Calculated properties

gas-phase abstraction Co(tmeda)Cl2 + SiH3 → Co(tmeda)Cl + SiH3Cl, tmeda: tetramethylethylenediamine by PBE0-D3(BJ)//ωB97X-D3(BJ) (remark: the same calculation in ωB97M-V missed its lab check on activation energies; the saddle lies below the separated products) -> TS enthalpy relative to isolated reactants (triplet surface, T = 298 K) -62.5 kJ mol⁻¹
gas-phase reaction GaCl2(NEt2) → GaCl2(NHEt) + C2H4 by PBE0-D3(BJ) (remark: not checked against measurements) -> enthalpy of activation at 298 K (one step) 287.0 kJ mol⁻¹, single-step entropy of the transition state relative to the reactants at 298 K and 1 bar 5 J/(mol K)
gas-phase reaction P(NMe2)3 + NH3 → P(NH2)(NMe2)2 + HNMe2 by r2SCAN-D4//PBE0-D3(BJ) (remark: not checked against measurements; the barrier from the reactants' complex may be much higher) -> ΔH‡ (298 K), one step, relative to separated reactants 170.2 kJ mol⁻¹
the gas-phase reaction Ni(CH2CHCH2)Cp → Ni + cyclo[CH(CH2CHCH2)CHCHCHCH] by CCSD(T)//PBE0-D3(BJ) (remark: the same calculation in ωB97M-V missed its lab check on main-group barriers; the saddle lies below the separated products; a large T1 diagnostic; the products need a change of spin) -> activation enthalpy at 298 K (one step) 195.0 kJ mol⁻¹
gas-phase reaction Si(OMe)4 + HF → SiF(OMe)3 + MeOH by PBE0-D3(BJ) (remark: not checked against measurements; the barrier from the reactants' complex may be much higher) -> ΔH‡ (298 K), one step, relative to separated reactants 51.3 kJ mol⁻¹, activation entropy at 298 K and 1 bar for a single step, relative to separated reactants -152 J/(mol K)
the gas-phase reaction HfMe4 + NH3 → HfMe3(NH2) + CH4 by ωB97M(2)//PBE0-D3(BJ) (remark: not checked against measurements; the barrier from the reactants' complex may be much higher) -> ΔH‡ (298 K), one step, relative to separated reactants 33.0 kJ mol⁻¹
gas-phase reaction Al(CH2CHCH2)(C2H5)2 → AlH(CH2CHCH2)(C2H5) + C2H4 by PBE0-D3(BJ) (remark: the same calculation in ωB97M-V missed its lab check on main-group barriers; a bond opens before this saddle, over an unknown barrier) -> activation enthalpy at 298 K (one step) 133.8 kJ mol⁻¹, entropy change on activation at 298 K and 1 bar, one step -7 J/(mol K)
the gas-phase reaction Zr(MeCp)2Me(OMe) + H2O → Zr(MeCp)2Me(OH) + MeOH by PBE0-D3(BJ) (remark: not checked against measurements; the saddle lies below the separated products; the barrier from the reactants' complex may be much higher) -> ΔH‡ (298 K), one step, relative to separated reactants 9.8 kJ mol⁻¹, activation entropy at 298 K and 1 bar for a single step, relative to separated reactants -172 J/(mol K)
gas-phase abstraction Rh(cod)Cp + CH3 → Rh(cyclo[CH2CH2CHCHCH2CHCHCH])Cp + CH4, cod: 1,5-cyclooctadiene by PW6B95-D3(BJ)//ωB97X-D3(BJ) (remark: the same calculation in ωB97M-V missed its lab check on activation energies) -> activation enthalpy at 298 K relative to the separated reactants on the doublet surface 22.4 kJ mol⁻¹
gas-phase reaction Ge(iPr-amd)2 + H2O → Ge(OH)(iPr-amd) + HiPr-amd, iPr-amd: N,N'-diisopropylacetamidinato by PBE0-D3(BJ) (remark: not checked against measurements; the reactants first form a complex; the barrier from the reactants' complex may be much higher) -> ΔH‡ (298 K), one step, relative to separated reactants -6.7 kJ mol⁻¹, activation entropy at 298 K and 1 bar for a single step, relative to separated reactants -158 J/(mol K)
protonolysis reaction MoO2F2(g) + N2H4(g) → MoO2(NH2NH)F(g) + HF(g) by ωB97M-V//ωB97X-D3(BJ) (remark: this method missed its lab check on activation energies; the saddle lies below the separated products) -> ΔH‡(298 K) relative to separated reactants on the singlet surface 6.3 kJ mol⁻¹
gas-phase reaction SiH3CH3 → SiHCH3 + H2 by CCSD(T)//PBE0-D3(BJ) (remark: the same calculation in ωB97M-V missed its lab check on main-group barriers) -> activation enthalpy at 298 K (one step) 257.4 kJ mol⁻¹